First-principles data

With PBE0-D3(BJ)//ωB97X-D3(BJ), we obtain for the gas-phase dissociative electron attachment e⁻ + BMe2I → BMe2⁻ + I (remark: not checked against measurements) a thermodynamic threshold (T = 0 K) of 3.80 eV. With harmonic transition-state theory on optB88-vdW//rev-vdW-DF2, we obtain for the reaction CH3C(CH)C(CH2)CH3* + O* → CH3C(CH)C(CH)CH3* + OH* on the Ru(10-11) surface (remark: the same calculation in rev-vdW-DF2 missed its lab check on barriers) a log10 of the forward rate constant in s⁻¹ at 200 °C, per site at unit coverages of 0.6, a log10 of the forward rate constant in s⁻¹ at 300 °C, per site at unit coverages of 2.9, a log10 of the forward rate constant in s⁻¹ at 400 °C, per site at unit coverages of 4.5 and a base-10 logarithm of the per-site reverse rate constant in s⁻¹ at 300 °C and unit coverages of 3.1. With r2SCAN with a full core hole, we obtain for an O atom (neighbours Zn at 1.92 Å (which has 4 O), Zn at 1.97 Å (6 O), In at 2.12 Å (5 O), Ga at 2.17 Å (6 O); 2.95 Å from the defect) at an O vacancy (charge 0; the missing O was bonded to 1 In, 1 Ga and 2 Zn; nearest metals Zn at 1.8 Å, Ga at 2.1 Å, In at 2.5 Å, Zn at 2.6 Å and Zn at 2.9 Å) in amorphous 1:1:2 indium-gallium-zinc oxide (spectrum broadened by 1 eV, photon energies calibrated using the experimental ZnO peak) (remark: such values missed their lab check; a learned potential made the glass) a photon energy at which the O K-edge absorption cross section first reaches 0.25 Mb of 531.49 eV, a normalized first moment of the O K-edge XAS spectrum over 528–548 eV of 538.73 eV, an O K-edge XANES peak energy (peak 1 of 3) of 535.2 eV, an energy position of oxygen K-edge XANES peak 2 of 3 of 538.6 eV and a photon energy at the 3rd of 3 O K-edge absorption maxima of 546.8 eV. Calculations on breakdown of Al(CH3)3 already adsorbed on Al/Ni-terminated NiAl(110) into Al(CH3)2* and CH3* with optB88-vdW//rev-vdW-DF2 (remark: this method puts whole depositions too far uphill) yield a reaction energy for separately adsorbed reactants and products of 0.00 eV. Calculations on Ge substituting for Si (Ge(Si)) in β-silicon carbide (charge-neutral) with r2SCAN meta-GGA yield a radial distance R of the 4 nearest C atoms from Ge of 1.96 Å and a spring constant along the Ge–C axis for each of the 4 nearest C atoms of 10.6 eV/Å². Calculations on Mo(110) with Pt in a quarter of its top layer with r2SCAN+rVV10 (remark: the added element's arrangement is assumed) yield an ε_d (surface-layer Mo, E_F = 0) of -0.28 eV and an ε_d (surface-layer Pt, E_F = 0) of -3.03 eV. Calculations on the reaction Rh(CH2CHCH2)3* + H* → Rh(CH2CHCH2)2* + CH3CHCH2* on Rh(211) with harmonic transition-state theory on optB88-vdW//rev-vdW-DF2 (remark: the same calculation in rev-vdW-DF2 missed its lab check on barriers; the saddle is only one stage's, and another may be higher; DFT didn't follow the whole path) yield a log10 of the forward rate constant in s⁻¹ at 200 °C, per site at unit coverages of 0.2, a log10 of the forward rate constant in s⁻¹ at 300 °C, per site at unit coverages of 2.3, a log10 of the forward rate constant in s⁻¹ at 400 °C, per site at unit coverages of 3.8 and a base-10 logarithm of the per-site reverse rate constant in s⁻¹ at 300 °C and unit coverages of -5.0. Calculations on gaseous C2H4⁺ (doublet, cation of: ethylene) with ωB97X-D3(BJ) yield a charge on each CH2 unit by Hirshfeld partitioning of 0.50 e and a Hirshfeld spin population per CH2 group of 0.50. With DD-PBE0 on HSE06 geometries, we obtain for Os substituting for Si (Os(Si)) in quartz (silica) (P3221) (charge +1, spin 1/2, about C2 symmetry, nucleus: Si with 4 O at 1.59 to 1.67 Å, 3.18 Å from the atom with the most spin, mean of 2 alike) an atomic spin population (Voronoi partitioning) of 0.002 electrons. With ωB97X-D3(BJ), we obtain for gaseous GaBr3(py) (name: tribromo(pyridine)gallium) a zero-point energy correction of 2.590 eV. Calculations on an O atom (bonded to 3 Ga; 2.95 Å from the defect) at an O vacancy holding one H (charge -1; as H on metal; the missing O was bonded to 3 Ga; nearest metals Ga at 1.5 Å, Ga at 1.7 Å, Ga at 2.1 Å, Ga at 3.2 Å and Ga at 3.4 Å) in amorphous gallium-zinc oxide (5:1 Ga:Zn) with r2SCAN meta-GGA (remark: such values missed their lab check; a learned potential made the glass; metals trap two of the electrons, and in HSE06 such forms are almost never as stable as charge +1) yield an electric quadrupole coupling constant C_Q of the O-17 nucleus of 6.19 MHz and a quadrupole asymmetry parameter η of 0.32. With transition-state theory on HSE06-D3(BJ)//r2SCAN+rVV10, we obtain for the etch step (*Si)2(*SiH)SiBr + H2O(g) → (*Si)2SiBr(OH) + *SiH2 (H2O breaking the Si-Si dimer bond) on (100) silicon with a 2×1 dimer reconstruction and every dimer atom singly H-terminated (1.18 nm² surface cell) (remark: r2SCAN+rVV10 missed its lab check on barriers) a log10 of the reaction rate per free site in s⁻¹ from the gas phase at 1 Torr and 25 °C of -18.1, a log10 of the reaction rate per free site in s⁻¹ from the gas phase at 1 Torr and 250 °C of -9.4, a log10 of the reaction rate per free site in s⁻¹ from the gas phase at 1 Torr and 600 °C of -4.6, a log₁₀ of the surface reaction rate constant k (s⁻¹) from the adsorbed state at 25 °C of -12.3 and a log₁₀ of the surface reaction rate constant k (s⁻¹) from the adsorbed state at 250 °C of -2.2. With PBEsol (partly with r2SCAN force constants) + T-matrix and Boltzmann transport, we obtain for O substituting for P (O(P)) in zincblende aluminum phosphide (F-43m) (off-centre O configuration, q = +1, n_def = 1 × 10^20 cm^-3, phonon–electron scattering omitted) (remark: the same calculation in r2SCAN missed its lab check on dopants that give free carriers; the defect's scattering is probably a little low) a lattice thermal conductivity at 300 K with a boundary scattering length of 20 nm of 8.85 W m⁻¹ K⁻¹, a lattice thermal conductivity at 300 K with a boundary scattering length of 100 nm of 16.5 W m⁻¹ K⁻¹ and a lattice thermal conductivity at 300 K with a boundary scattering length of 1000 nm of 27.4 W m⁻¹ K⁻¹. With r2SCAN+rVV10, we obtain for a lone Pt adatom on Pt(111) capped with one pseudomorphic Ag monolayer (remark: not checked against measurements; the slab's magnetism may be an artefact; the added element's arrangement is assumed) a hopping barrier along the easiest diffusion direction of 0.084 eV. Calculations on an O atom (neighbours Ga at 1.85 Å (which has 4 O), Ga at 1.85 Å (4 O), Zn at 1.89 Å (3 O); 2.84 Å from the defect) at an O vacancy (charge 0; the missing O was bonded to 2 Ga and 1 Zn; nearest metals Ga at 1.5 Å, Ga at 1.8 Å, Zn at 2.7 Å, Ga at 3.4 Å and Zn at 3.5 Å) in amorphous 1:3:2 indium-gallium-zinc oxide (spectrum broadened by 1 eV, photon energies calibrated using the experimental ZnO peak) with r2SCAN with half a core hole (remark: such values missed their lab check; a learned potential made the glass) yield a photon energy at which the O K-edge absorption cross section first reaches 0.25 Mb of 533.04 eV, a normalized first moment of the O K-edge XAS spectrum over 528–548 eV of 539.19 eV, an O K-edge XANES peak energy (peak 1 of 3) of 535.8 eV, an energy position of oxygen K-edge XANES peak 2 of 3 of 537.6 eV and a photon energy at the 3rd of 3 O K-edge absorption maxima of 540.6 eV. Calculations on the reaction SiN(CH3)2* → N(CH3)2* + Si* on Ru/Si-terminated CsCl-type RuSi(110) with optB88-vdW//rev-vdW-DF2 (remark: not checked against measurements) yield a reaction energy for separately adsorbed reactants and products of 1.01 eV. Calculations on beta-Ga2O3 (C2/m) containing 3.2×10²¹ tin atoms per cubic centimeter in place of 8.33% of its gallium atoms (neutral dopant in a periodic supercell, site coordinated by 6 O, undoped r2SCAN lattice parameters, C_s site symmetry, without SOC) with LAK on r2SCAN geometries (remark: the same calculation in HSE06 missed its lab check) yield a calculated ΔE_g on doping (host-like band edges) of -0.126 eV. Calculations on the gas-phase dissociative ionization e⁻ + RhH(CO)4 → Rh(CO)4⁺ + H + 2 e⁻ with ωB97M-V//ωB97X-D3(BJ) (remark: not checked against measurements) yield a thermodynamic threshold (T = 0 K) of 9.32 eV. With r2SCAN+rVV10, we obtain for Fe-substituted polar orthorhombic Hf0.5Zr0.5O2 with Fe on 18.8% of cation sites and 4.69% of the O sites vacant to compensate it (at zero stress, one Hf13Zr13Fe6O61 SQS realization, spatially uniform switching, roles of polar and spacer layers exchanged) (remark: includes an atom's hop to another site; an electronic state is unsure) a V‡ per cation site of 33.24 Å^3 and a calculated band gap (at the transition state) of 1.41 eV. Calculations on SiOH* → OH* + Si* on W(110) with rev-vdW-DF2 (remark: not checked against measurements) yield a reaction energy for separately adsorbed reactants and products of -0.16 eV. Calculations on Al-doped rutile TiO2 with 2 Al replacing Ti and 1 O vacancy per 8 formula units (lowest-energy configuration found, (110) film coherently strained to SnO2, space group P1) with DFT (PBEsol) (remark: not checked against measurements) yield an energy of the strained cell relative to the stress-free cell of 275.1 meV per formula unit, a ⟨σ_∥⟩ (tension positive) of 13.3 GPa, an in-plane epitaxial strain applied through basal lattice constant a (positive for tension) of 4.86 % and an in-plane strain imposed via lattice parameter c (positive = tensile) of 8.95 %. With HSE06-D3(BJ)//r2SCAN+rVV10, we obtain for the etch step (*NH)2(*O)Si(OH) + HF(g) → (*NH)(*O)SiF(OH) + *NH2 (HF breaking the Si-N back bond, with a neighbouring group of the surface as the proton's relay) on a-Si2N2O slab carrying 1.7 NH2, 3.4 OH and 3.4 NH per nm² of surface (central Si with r(Si–O) = 1.62, 1.66 Å and r(Si–N) = 1.70, 1.73 Å before reaction, scissile bond 1.70 Å, A_cell = 1.18 nm²) (remark: not checked against measurements; its edge-sharing tetrahedra may be unusually reactive; one patch of a glass that a learned potential made; one site of one small amorphous model; the surface is metastable, as it has a lower form) a relative energy of the product (separated reactants = 0) of 0.66 eV. Calculations on Br⁺ fragment ion production via e⁻ + SiHBrI2 → SiHI2 + Br⁺ + 2e⁻ in the gas phase with r2SCAN-D4//ωB97X-D3(BJ) (remark: not checked against measurements) yield a thermodynamic threshold (T = 0 K) of 15.46 eV. Calculations on Au on Ru's site in B2 RuAl (Pm-3m) with RPBE (remark: not checked against measurements) yield an elastic dipole P, with P_ij = P δ_ij (positive for expansion of the host) of 4.4 eV. With r2SCAN+rVV10, we obtain for a single Zn atom adsorbed on clean TiN(111) with Ti as the outermost layer (no chemical reaction with the support) (remark: this method missed its lab check; the slab's magnetism may be an artefact) an adsorption energy relative to the isolated gas-phase atom (positive = exothermic) of 1.91 eV. With r2SCAN + Kubo-Greenwood on PBEsol geometries, we obtain for W randomly substituted for Si in tungsten disilicide (WSi2) (I4/mmm) (3.2 defects per 100 lattice sites, i.e. 5% of the Si sublattice, static lattice, directionally averaged) (remark: not checked against measurements; the host has few or slow carriers, so it may be off severalfold; spin-orbit coupling, which is left out, would probably raise it) a residual resistivity ρ_0 of 296 μΩ-cm and a residual resistivity per unit defect concentration of 93 μΩ cm per % of sites. Calculations on gaseous Ru(allyl)⁻ (singlet, anion of: (allyl)ruthenium) with r2SCAN-D4//ωB97X-D3(BJ) (remark: a ground state's spin is unsure; lacks the spin-orbit correction) yield a singlet–triplet electronic energy gap (E_T − E_S) of 0.04 eV and an electronic energy of the S = 2 state with respect to the S = 0 state of 0.33 eV. Calculations on the gas-phase oxidative addition Ir(acac)(CO)2 + HI → IrH(acac)I(CO)2 (acac: acetylacetonate) with r2SCAN-D4//ωB97X-D3(BJ) (remark: the same calculation in ωB97M-V missed its lab check on transition metals' reaction enthalpies; the path may end in a higher isomer of the product) yield a ΔH of reaction at 298 K of -77.9 kJ mol⁻¹. With r2SCAN on r2SCAN+rVV10 geometries, we obtain for an F atom (in F4P; bonded to P; F-P 1.55 Å; one of 2 alike) of reacted PF5 (split into F4HOP (with OH from the slab, with no bond to the surface) and F (on Al)) on hydroxylated α-Al2O3(0001), with 15.3 bridging OH per nm² (coverage 0.73 per nm²) (remark: other products may be lower) a Q_Bader of F (ground state) of -0.79 e, a Bader charge on F in the core-hole state, including the charge of the hole of 0.01 e and a Bader electrons gained by the adsorbate upon core-hole creation (overestimates the charge transfer) of 0.14. With ωB97M-V/SMD//B3LYP-D4, we obtain for Si–N bond cleavage in Si(NH2)3-N(CH3)SiH3 (a cluster model of SiCN) by HF in aqueous solution (3 additional explicit water molecules, 1 M etchant, associative mechanism) (remark: this method missed its lab check; probably overstates the barrier, as another protonated group would leave first; ωB97M-V's Si-N barriers are far below those from measured etch rates) a Gibbs free energy barrier at 25 °C (largest rise from the reactants or any preceding minimum) of 46.3 kJ mol⁻¹ and a per-bond log10 TST rate (rate in s⁻¹) for 1 M etchant at T = 25 °C of 4.7. With r2SCAN-D4/SMD//B3LYP-D4, we obtain for the aqueous cleavage of the Si-Ge bond of SiH(GeH3)F-GeH3 (a cluster model of SiGe) by F⁻ (3 further explicit waters, etchant at 1 mol/L, associative path) (remark: this method missed its lab check; ωB97M-V's barriers for Ge and SiGe are far above those from measured etch rates) a Gibbs free energy barrier at 25 °C (largest rise from the reactants or any preceding minimum) of 43.5 kJ mol⁻¹ and a per-bond log10 TST rate (rate in s⁻¹) for 1 M etchant at T = 25 °C of 5.2. Calculations on the transition state of the gas-phase protolysis NbCl5 + HI → NbCl4I + HCl (singlet path) with ωB97X-D3(BJ) yield an imaginary frequency magnitude of 633 cm^-1 and a Hirshfeld charge of the first reactant fragment of -0.03 e.